{"formula": "MnAu3", "case": "slab model of the (100) surface, ca. 8 Å thick, outermost gold exchanged for copper", "xc": "PBEsol", "density of states within about 0.2 eV of the Fermi level [states/eV per atom]": 0.491, "spin polarisation near the Fermi level [%]": -32.89, "largest spin moment on one atom [μB]": 4.192}
{"formula": "(10-10) trigonal PtCu2 surface", "sg": "P-3m1", "case": "thickness t = 4.6 Å", "xc": "PBEsol", "density of states within about 0.2 eV of the Fermi level [states/eV per atom]": 0.633}
{"formula": "(100) tetragonal Ag4Zn5 surface", "sg": "I4/mmm", "case": "thickness t = 16.5 Å", "xc": "OFR2", "density of states within about 0.2 eV of the Fermi level [states/eV per atom]": 0.308}
{"formula": "(10-10) hexagonal MgScPt surface", "sg": "P-62m", "case": "thickness t = 12.3 Å", "xc": "HSE06", "density of states within about 0.2 eV of the Fermi level [states/eV per atom]": 0.569}
{"formula": "(100) tetragonal Ag4Cu surface", "sg": "I4/m", "case": "thickness t = 9.5 Å", "xc": "r2SCAN", "remark": "doubtful", "density of states within about 0.2 eV of the Fermi level [states/eV per atom]": 0.258}
{"formula": "Ni3AsS", "case": "slab model of the (010) surface, slab thickness of about 13 Å, surface indexed in the ordered cell", "xc": "PBEsol", "density of states within about 0.2 eV of the Fermi level [states/eV per atom]": 0.734}
{"formula": "(11-20) 2H-Au surface", "case": "thickness t = 7.1 Å", "xc": "PBEsol", "remark": "doubtful", "density of states within about 0.2 eV of the Fermi level [states/eV per atom]": 0.280}
{"formula": "SrIrNiZn", "case": "slab model of the (11-20) surface, ca. 8 Å thick, outermost iridium exchanged for platinum", "xc": "PBEsol", "density of states within about 0.2 eV of the Fermi level [states/eV per atom]": 0.696}
{"formula": "(11-20) hexagonal Be2Hf surface", "sg": "P6/mmm", "case": "thickness t = 9.4 Å", "xc": "LDA", "density of states within about 0.2 eV of the Fermi level [states/eV per atom]": 0.978}
{"formula": "rhombohedral Y4PdZn2Al", "sg": "R-3m", "xc": "HSE06", "density of states within about 0.2 eV of the Fermi level [states/eV per atom]": 0.498}
{"formula": "(11-20) trigonal VMoC surface", "sg": "P3m1", "case": "thickness t = 4.4 Å", "xc": "BEEF-vdW", "density of states within about 0.2 eV of the Fermi level [states/eV per atom]": 1.044}
{"formula": "TaPt2S3Se3", "sg": "Cm", "case": "sheet, 1 layer", "xc": "HSE06+D3(BJ)", "density of states within about 0.2 eV of the Fermi level [states/eV per atom]": 0.288}
{"formula": "(100) orthorhombic YScAg4 surface", "sg": "Cmmm", "case": "thickness t = 10.2 Å", "xc": "PBEsol", "density of states within about 0.2 eV of the Fermi level [states/eV per atom]": 0.604}
{"formula": "(110) tetragonal Sc4RuAg3 surface", "sg": "P4/mmm", "case": "thickness t = 11.5 Å", "xc": "r2SCAN", "density of states within about 0.2 eV of the Fermi level [states/eV per atom]": 0.798}
{"formula": "tetragonal Mg7Sn", "sg": "I4/mmm", "xc": "vdW-DF-cx", "density of states within about 0.2 eV of the Fermi level [states/eV per atom]": 0.370}
{"formula": "trigonal V3CrAl2C2", "sg": "P3m1", "xc": "LDA", "density of states within about 0.2 eV of the Fermi level [states/eV per atom]": 0.597}
{"formula": "(10-10) rhombohedral IrNi surface", "sg": "R-3m", "case": "thickness t = 4.6 Å", "xc": "vdW-DF", "density of states within about 0.2 eV of the Fermi level [states/eV per atom]": 1.992}
{"formula": "(100) tetragonal ScZrTiAl surface", "sg": "P4/nmm", "case": "thickness t = 4.2 Å", "xc": "PBEsol", "density of states within about 0.2 eV of the Fermi level [states/eV per atom]": 1.494}
{"formula": "CaInF6", "case": "slab model of the (001) surface, thickness ≈ 13 Å", "xc": "PBEsol", "density of states within about 0.2 eV of the Fermi level [states/eV per atom]": 1.981}
{"formula": "PtAg2", "case": "(10-11) film, about 11 Å thick ({511} on the underlying cubic axes), with Pd for the outermost Ag", "xc": "HSE06", "density of states within about 0.2 eV of the Fermi level [states/eV per atom]": 0.355}
{"formula": "(010) monoclinic Ba3Ag2Sn2 surface", "sg": "C2/m", "case": "thickness t = 7.4 Å", "xc": "r²SCAN+SOC", "density of states within about 0.2 eV of the Fermi level [states/eV per atom]": 0.642}
{"formula": "MgAu2Sn", "sg": "Fm-3m", "case": "(110) surface, 4.8 Å film", "xc": "r²SCAN+SOC", "density of states within about 0.2 eV of the Fermi level [states/eV per atom]": 0.339}
{"formula": "(110) tetragonal RhPd4Ni4 surface", "sg": "I4/mmm", "case": "thickness t = 11.2 Å", "xc": "PBEsol", "density of states within about 0.2 eV of the Fermi level [states/eV per atom]": 1.480, "largest spin moment on one atom [μB]": 0.918}
{"formula": "rhombohedral Bi2AsS", "sg": "R-3m", "xc": "TM", "density of states within about 0.2 eV of the Fermi level [states/eV per atom]": 0.491, "mean Fermi velocity [10⁵ m/s]": 8.009}